Simulation summary

Crystal, Symmetry, Theory, Result
Ti5Fe4Pt, P4/mmm, r2SCAN meta-GGA, "resistivity × MFP, worst axis 16.8 ×10⁻¹⁶ Ω m²; transport spin polarization 61 %"
Ti2TaZn2, I4/mmm, r2SCAN meta-GGA, "resistivity × MFP, worst axis 37.2 ×10⁻¹⁶ Ω m²"